Formula, Space group, Functional, Formation energy [eV per atom]
Hf₄CuAg₃Ge₈, "I4̄2m, No. 121", r²SCAN, -0.3
Cs₂YbCl₄, "I4/mmm, No. 139", GGA-PBEsol, -2.3